Computed values

[r2SCAN] tetragonal FeCuSn₄ (space group I4/mcm), recoil-free γ-ray resonance absorption by tin-119: Sn Mössbauer isomer shift with respect to CaSnO₃ or SnO₂ = 2.23 mm/s, Mössbauer quadrupole splitting of tin = -0.72 mm/s, Sn-site Vzz = 7.65 ×10²¹ V/m², Sn quadrupolar asymmetry parameter ηQ = 0.94
[r2SCAN] hexagonal Ca₃CuGa₃Sn₂ (space group P6̄2m), recoil-free γ-ray resonance absorption by tin-119: Sn Mössbauer isomer shift with respect to CaSnO₃ or SnO₂ = 2.05 mm/s, Mössbauer quadrupole splitting of tin = 2.15 mm/s, Sn-site Vzz = -25.9 ×10²¹ V/m², Sn quadrupolar asymmetry parameter ηQ = 0.00